Task: estimate the r2SCAN, with faces that PET-OMat relaxed and DFT didn't result for N2 Na1 Ta1 (R-3m, #166).
Answer: E_f of a 5 nm particle (ML-relaxed slabs, no DFT relaxation) -1.035 eV/atom

Q: What does r2SCAN, with faces that PET-OMat relaxed and DFT didn't give for F5 Rh1 Zn1 (C2/c, #15)?
A: The E_f of a 5 nm particle (ML-relaxed slabs, no DFT relaxation) is -2.017 eV/atom.